DFT results

At the r2SCAN level, Mg2CuAu5 (space group #55) shows a mean Bader charge (Mg) of 1.64 e, a mean Bader charge (Cu) of 0.23 e and a mean Bader charge (Au) of -0.70 e.

According to HSE06, Ba2ErSbO6 (space group #225) (remark: 4f levels left out) has a calculated band gap of 5.57 eV.

At the r²SCAN+rVV10 level, Cs2AgGeCl5 (space group #36) shows a mean Bader charge (Cs) of 0.86 e, a mean Bader charge (Ag) of 0.55 e, a mean Bader charge (Ge) of 1.17 e and a mean Bader charge (Cl) of -0.69 e.

According to r2SCAN, Ni3Rh4Si (space group I4/mmm) has a net magnetic moment of 0.28 μB/atom.

According to HSE06, Na4FeI6F (space group #216) has a sizes of the largest moments within atomic spheres (Fe) of 4.01 μB.

At the r2SCAN level, AgAu7In2Sb2 (space group #12) shows an electrons per atom (filled shells, Ag 4d) of 9.9, a band centre from the Fermi level (filled shells, Ag 4d) of -4.57 eV, an electrons per atom (filled shells, Au 5d) of 9.7, a band centre from the Fermi level (filled shells, Au 5d) of -4.68 eV, an electrons per atom (filled shells, In 5s) of 1.4 and a band centre from the Fermi level (filled shells, In 5s) of -5.45 eV.

At the r2SCAN level, Zr2CuIn3 (space group Cm) shows a reflectance (450 nm) of 47 %, a reflectance (550 nm) of 45 %, a reflectance (633 nm) of 47 % and a reflectance (650 nm) of 47 %.

According to r²SCAN+rVV10, GeSi2Se6 (space group #15) has a mean electron effective mass of 0.60 m_e.

According to r2SCAN, La2CrGa6 (space group #225) (remark: metallic, and in good metals electrons carry most of the heat) has a bulk over shear modulus of 1.67, a longitudinal sound speed of 4.38 km/s, a transverse sound speed of 2.53 km/s, a mean sound speed of 2.81 km/s, a Debye temperature of 304 K and a minimum lattice thermal conductivity of 0.70 W/(m K).

According to HSE06, MnSnO3 (space group R3c) has a sizes of the largest moments within atomic spheres (Mn) of 4.19 μB.

According to r2SCAN, Sr4Pd3Ge (space group Pmm2) has an elastic constant (C44) of 19.7 GPa, an elastic constant (C55) of 21.2 GPa and an elastic constant (C66) of 17.4 GPa.

At the r²SCAN+rVV10 level, C10H22Cl2CuN2O8S2 (space group P-1) shows a site moments (N) of 0.04 μB, a site moments (Cu) of 0.50 μB and a site moments (S) of 0.06 μB.

According to r2SCAN, Rh2AgGa2 (space group #127) has a states at the Fermi level per eV per atom of its element (Rh 4d) of 0.43, a states at the Fermi level per eV per atom of its element (Ag 4d) of 0.063, a states at the Fermi level per eV per atom of its element (Ga 4s) of 0.028 and a states at the Fermi level per eV per atom of its element (Ga 4p) of 0.29.

According to r2SCAN, CaY3Ru (space group #12) has an electrons per atom (filled shells, Y 4d) of 2.0, a band centre from the Fermi level (filled shells, Y 4d) of -1.53 eV, an electrons per atom (filled shells, Ru 4d) of 7.6 and a band centre from the Fermi level (filled shells, Ru 4d) of -2.05 eV.

At the r2SCAN level, Na3In(PO4)2 (space group P21/c) shows a nearest neighbours (P–O) of 1.51 Å, a nearest neighbours (In–O) of 2.15 Å and a nearest neighbours (Na–O) of 2.22 Å.

According to r²SCAN+rVV10, cesium hexachlororhenate (space group #225) has a mean Bader charge (Cs) of 0.88 e, a mean Bader charge (Re) of 1.82 e and a mean Bader charge (Cl) of -0.60 e.

According to r2SCAN, CaPr2B10O19 (space group C2) (remark: 4f levels left out) has a calculated band gap of 6.41 eV.

At the HSE06 level, CsCaCrF6 (space group #74) shows a calculated band gap of 5.41 eV.

At the HSE06 level, Fe2NiIr6 (space group #136) shows a calculated band gap of 0.00 eV.

According to r²SCAN+rVV10, C7H7Cl2CuN7 (space group #2) has an electron mass (at 11° from the normal to the bc plane) of 29 m_e and an electron mass (at 7° from [01−1]) of 43 m_e.

According to r²SCAN+rVV10, CsYbAlTe3 (space group #63) has a mean interband ε2 from 800 to 2500 nm of 1.4.

According to r2SCAN, Ti3Pt2In3 (space group P-62m) has a bulk modulus of 134 GPa.

At the r2SCAN level, NbWIr6 (space group #187) (remark: metallic, and in good metals electrons carry most of the heat) shows an electronic thermal conductivity by Wiedemann Franz at 300 K of 51 W/(m K), a bulk over shear modulus of 1.75, a longitudinal sound speed of 5.59 km/s, a transverse sound speed of 3.19 km/s, a mean sound speed of 3.54 km/s, a Debye temperature of 431 K and a minimum lattice thermal conductivity of 1.1 W/(m K).

According to r2SCAN, B2 LuZn (space group Pm-3m) has a shear modulus of 45.2 GPa, a Young's modulus of 113 GPa, a Poisson ratio of 0.25, a density of 9.63 g/cm³, a hydrostatic bulk modulus of 75.2 GPa and a universal anisotropy index of 0.80.